First-principles data

KBa5Fe7O16 (I-4) / r2SCAN+U / calculated band-gap energy 2.99 eV
rhombohedral Au8 Hf3 In13 (R3m) / DFT-r2SCAN / calculated band-gap energy 0.00 eV
hexagonal As3 Fe2 Ta1 (P-6m2) / r2SCAN+rVV10 / calculated band-gap energy 0.00 eV
tetragonal Ba1 Mg2 N4 Sc2 (P4/m) / DFT-r2SCAN / calculated band-gap energy 2.40 eV